Simulation summary

Compound; Symmetry; System; Method; Remark; Result
Zr3TiC2In2; P3m1; -; PET-MAD-S 1.6 (machine-learned potential); -; bulk modulus 103 GPa
Co3CuAl4; P2/m; +1.2% uniaxial strain along [001]; r2SCAN; -; "longest distance from Co to its first shell of neighbours 2.930 Å; mean transverse strain -0.240 %"
ZrPt2S6; C2/m; under uniaxial strain of -1% in the [010] direction; r2SCAN+D3(BJ); -; "energy relative to the unstrained cell 1.075 meV/atom; uniaxial stress, positive in tension -1.684 GPa"
Hf3Fe; Pnma; -; MS0; -; "density of states within about 0.4 eV of the Fermi level 0.989 states/eV per atom; energy relative to the Cmcm structure 25.30 meV/atom"
Ba3HfGeO7; I4mm; -; PBEsol; -; volume 14.7 Å³/atom
CuAg2PCl6; R3; -; rev-vdW-DF2; -; calculated smallest direct gap 1.313 eV
Mg7CdSi4; P-43m; +1.5% shear strain between [110] and [001]; r2SCAN; -; "energy relative to the unstrained cell 0.644 meV/atom; shear stress 0.678 GPa"
AgCN; R3m; -0.5% isotropic strain within the (11-20) plane; rev-vdW-DF2; -; "hole mass (harmonic mean over directions) 1.483 m_e; energy relative to the unstrained cell 0.664 meV/atom; mean in-plane stress, positive in tension -1.090 GPa"
C2Cl16Si6; P-1; -; LDA; doubtful; mean electron mass 1.82 m_e
Ni5AgCu4Al2; Cm; -; HSE06; -; energy of formation -0.16 eV/atom
B2 PdIn; -; -1.5% isotropic strain within the (111) plane; vdW-DF-cx; -; "density of states within about 0.2 eV of the Fermi level 0.348 states/eV per atom; mean Fermi velocity 10.08 10⁵ m/s; energy relative to the unstrained cell 5.054 meV/atom; mean in-plane stress, positive in tension -3.309 GPa"
CaLaY2Te4; P2/m; -; PET-OMAD-S (machine-learned potential); -; lowest optical phonon at the zone centre (negative if imaginary) 41.28 cm⁻¹
Pt4CoAl5; P4/mmm; -; r2SCAN+rVV10; -; volume 13.8 Å³/atom
C2H4N2Se2; P21/c; -; HSE06+D3; -; mean electron mass 1.05 m_e
NaSbS2; C2/c; -; HSE06; -; energy of formation -0.72 eV/atom
Hf3Zr3PtSb2; P-62m; -; optB88-vdW; -; calculated band gap 0.00 eV
ReF6; R-3; under 4 GPa pressure; rev-vdW-DF2; -; calculated band gap 0.00 eV
ZrTe5; Cmcm; -; r2SCAN+D3(BJ); -; volume 33.7 Å³/atom
C2H8N4O3; P2_1/c; under 1 GPa pressure; r2SCAN+D4; -; calculated smallest direct gap 5.884 eV
Mo3WS12; Cm; -; r2SCAN+rVV10; -; "density 3.700 g/cm³; mean distance to the nearest neighbour 2.186 Å; lattice constant a 11.99 Å; lattice constant b 8.861 Å; lattice constant c 8.220 Å; β of the conventional cell 118.4 °"
MoReS4; P-3m1; under 1 GPa pressure; r2SCAN+D3(BJ); -; volume 17.4 Å³/atom
ScB3N4; Amm2; Imm2 configuration; PBEsol; doubtful: a label or description may not fit the structure that was computed; energy relative to the P-43m order -188.9 meV/atom
ReCo2Ge; Fm-3m; -; PBEsol; -; "density of states within about 0.2 eV of the Fermi level 1.758 states/eV per atom; mean Fermi velocity 1.486 10⁵ m/s; spin polarisation near the Fermi level -45.74 %; largest spin moment on one atom 0.992 μB"
RuAg6Pd2; Immm; in the RuPd2Pt6 lattice; GAM; doubtful; net moment 0.23 μB/atom
CoTeBr; P3m1; -; LDA; -; "elastic constant C33 24.88 GPa; elastic constant C44 6.79 GPa; Poisson's ratio (Hill average) 0.293"
TaNb6Co6; R-3m; -; r2SCAN; -; density of states within about 0.4 eV of the Fermi level 0.999 states/eV per atom
Fe3PtSi4; R3; -; r2SCAN; -; "density 8.451 g/cm³; mean distance to the nearest neighbour 2.297 Å; lattice constant a 6.398 Å; lattice constant c 7.898 Å; mean distance from the Pt site to its 13 nearest neighbours 2.622 Å"
YMnCuAs2; I-4m2; -; r2SCAN; "not the ground state; doubtful: it relaxed to a cell whose proportions differ from the given one's by over 8%"; energy of formation -0.71 eV/atom
CrWN2; Pmm2; +0.8% biaxial strain in the (001) plane; MACE-MPA-0 (machine-learned potential); -; "energy relative to the unstrained cell 2.527 meV/atom; mean in-plane stress, positive in tension 5.489 GPa"
HgCd3S3Te; P3m1; -; Stillinger-Weber (force field); -; lowest optical phonon at the zone centre (negative if imaginary) 45.77 cm⁻¹
LiFeI4; P2/m; spins alternating (100) planes; HSE06; doubtful: a label or description may not fit the structure that was computed; net moment 0.00 μB/atom
Re3Si2Te6; P-31c; -; r2SCAN; -; volume 23.1 Å³/atom